When a 2D form of WSSe (+0.75% in-plane biaxial strain) is calculated with Stillinger-Weber (force field) (remark: without LO-TO splitting), the top zone-centre optical mode is 483 cm⁻¹.